compound	space group	method	result
Cs2Ag2PbBr6	C2/m, no. 12	r2SCAN + SOC	spin splitting of the valence band 0.00 meV; linear spin-splitting coefficient for holes 0.00 eV Å; conduction band spin-splitting energy 0.00 meV; spin-splitting strength α in the conduction band 0.00 eV Å
ScWN3	P21/m, no. 11	r2SCAN + SOC	spin splitting of the valence band 0.00 meV; linear spin-splitting coefficient for holes 0.00 eV Å; conduction band spin-splitting energy 0.00 meV; spin-splitting strength α in the conduction band 0.00 eV Å
Fr4AuBr3	Cmmm	r2SCAN + SOC	spin splitting of the valence band 0.00 meV; linear spin-splitting coefficient for holes 0.00 eV Å; conduction band spin-splitting energy 0.00 meV; spin-splitting strength α in the conduction band 0.00 eV Å
TeS2O8	C2/m	r2SCAN + SOC	spin splitting of the valence band 0.00 meV; linear spin-splitting coefficient for holes 0.00 eV Å; conduction band spin-splitting energy 0.00 meV; spin-splitting strength α in the conduction band 0.00 eV Å
BeB2C2	Pmmn	r2SCAN + SOC	spin splitting of the valence band 0.00 meV; linear spin-splitting coefficient for holes 0.00 eV Å; conduction band spin-splitting energy 0.00 meV; spin-splitting strength α in the conduction band 0.00 eV Å
Hf2ON2	P1, no. 1	r2SCAN + SOC	spin splitting of the valence band 23 meV; conduction band spin-splitting energy 0.00 meV; spin-splitting strength α in the conduction band 0.06 eV Å
ordered Mg0.8Cd0.2Te	P3m1, no. 156	r2SCAN + SOC	spin splitting of the valence band 0.00 meV; conduction band spin-splitting energy 0.00 meV; spin-splitting strength α in the conduction band 0.30 eV Å
Cs2SrZn2Se4	C2/m, no. 12	r2SCAN + SOC	spin splitting of the valence band 0.00 meV; linear spin-splitting coefficient for holes 0.00 eV Å; conduction band spin-splitting energy 0.00 meV; spin-splitting strength α in the conduction band 0.00 eV Å
La4Cu4O4SeS3	P4mm, no. 99	r2SCAN + SOC	spin splitting of the valence band 0.00 meV; conduction band spin-splitting energy 0.00 meV
Cs3(B12H12)At	R-3m, no. 166	r2SCAN + SOC	spin splitting of the valence band 0.00 meV; linear spin-splitting coefficient for holes 0.00 eV Å; conduction band spin-splitting energy 0.00 meV; spin-splitting strength α in the conduction band 0.00 eV Å
C17H12Cl2FeO	P-1	r2SCAN + SOC	spin splitting of the valence band 0.00 meV; linear spin-splitting coefficient for holes 0.00 eV Å; conduction band spin-splitting energy 0.00 meV; spin-splitting strength α in the conduction band 0.00 eV Å
Cs3Sn2Cl7	I4/mmm, no. 139	r2SCAN + SOC	spin splitting of the valence band 0.00 meV; linear spin-splitting coefficient for holes 0.00 eV Å; conduction band spin-splitting energy 0.00 meV; spin-splitting strength α in the conduction band 0.00 eV Å
Cs3HIBr	P21/m, no. 11	r2SCAN + SOC	spin splitting of the valence band 0.00 meV; linear spin-splitting coefficient for holes 0.00 eV Å; conduction band spin-splitting energy 0.00 meV; spin-splitting strength α in the conduction band 0.00 eV Å
C10H10N5O6V	P-1, no. 2	r2SCAN + SOC	spin splitting of the valence band 0.00 meV; linear spin-splitting coefficient for holes 0.00 eV Å; conduction band spin-splitting energy 0.00 meV; spin-splitting strength α in the conduction band 0.00 eV Å
Li2CaThTe4	P2/m	r2SCAN + SOC	spin splitting of the valence band 0.00 meV; linear spin-splitting coefficient for holes 0.00 eV Å; conduction band spin-splitting energy 0.00 meV; spin-splitting strength α in the conduction band 0.00 eV Å
C30H41KO6Si	R3m	r2SCAN + SOC	spin splitting of the valence band 0.00 meV; conduction band spin-splitting energy 0.00 meV